First-principles data

Within LAK, InH2F in P4/mmm (+1.5% uniaxial strain along [001], other dimensions held) is found to have a density of states within about 0.2 eV of the Fermi energy of 0.049 states/eV per atom. Within LDA, CdGe2CuO4 in Pmm2 (at 6 GPa) is found to have a density of states within about 0.2 eV of the Fermi energy of 0.352 states/eV per atom. Ga₄Se₃Te₃ in P2/m, #10 was studied in r2SCAN+D3(BJ), where its density of states within about 0.2 eV of the Fermi energy equals 0.298 states/eV per atom. manganese telluride in P6₃/mmc, #194 was studied in PW91 (remark: not the ground state), where its density of states within about 0.2 eV of the Fermi energy equals 0.840 states/eV per atom, its average band velocity magnitude at EF equals 3.914 10⁵ m/s, its spin polarization near the Fermi level equals -29.49 % and its max. atomic spin moment ms equals 3.909 Bohr magnetons. In the lab, MnTe (NiAs type, P63/mmc) shows an ordered moment of 5 μB (for Mn). Within PBE, Pb₂Pd in I4/mcm, #140 (P = 0.5 GPa) is found to have a density of states within about 0.2 eV of the Fermi energy of 0.485 states/eV per atom. Within PBE, VCr₅C₄ in P3̄m1, #164 is found to have a density of states within about 0.2 eV of the Fermi energy of 0.889 states/eV per atom. Within LDA, B2 MnAu (remark: not the ground state) is found to have a density of states within about 0.2 eV of the Fermi energy of 0.715 states/eV per atom, an average band velocity magnitude at EF of 5.442 10⁵ m/s, a spin polarization near the Fermi level of -53.13 % and a max. atomic spin moment ms of 3.826 Bohr magnetons. In the lab, MnAu (body-centred tetragonal, c/a < 1, P4/mmm) shows an ordered moment of 4.2 μB (for Mn). LaSbRu₂O₆ in R3, #146 was studied in BLYP, where its density of states within about 0.2 eV of the Fermi energy equals 0.696 states/eV per atom.